Formula & Symmetry & Case & Method & Result \\
\hline
AlLiSi$_{2}$N$_{4}$ & Pbca, #61 & point defect C$_{N}$ & the study of a defect (r2SCAN, against HSE06's band edges, with one trapped carrier's self-interaction removed) & E$_{f}$(defect) at E$_{F}$ = (E$_{V}$ + E$_{C}$)/2 for the most favorable chemical potentials 0.21 eV \\
K$_{2}$Si$_{2}$O$_{5}$ & Cmme, #67 & - & r²SCAN & Wulff-shape surface energy Σγ_hkl A$_{hkl}$/ΣA_hkl 0.26 J/m2; dominant facet family's share of the equilibrium crystal shape (ECS) area 43 %; flatness of the Wulff polyhedron 1.02; Wulff shape elongation 2.76; particle sphericity from the Wulff construction 0.73; nanoparticle formation energy (size 5 nm) -2.665 eV/atom \\
BiNb$_{2}$Ta(001) slab & P4/nmm, #129 & - & r²SCAN & non-dissociative H$_{2}$O adsorption energy with the r2SCAN functional -0.11 eV \\
Nb$_{4}$La$_{11}$TlO$_{28}$ & Pm, #6 & - & HSE06 & atomic volume 15 Å³/atom \\
Ti11SnO24 & P-31m & - & HSE06 & calculated direct gap E$_{g}$^dir 3.57 eV \\
MnSr$_{2}$GeO$_{6}$ & Fm-3m, #225 & - & r2SCAN+rVV10 & density 6.08 g/cc; cohesive energy per atom 5.45 eV/atom \\
SnBaAs$_{2}$ & I-42d, #122 & - & r²SCAN & atomic volume 32 Å³/atom \\
Ca8PoS7 & R-3m & - & r²SCAN & density 3.21 g/cc; energy relative to the most stable decomposition products 33 meV per atom; cohesive energy per atom 4.79 eV/atom \\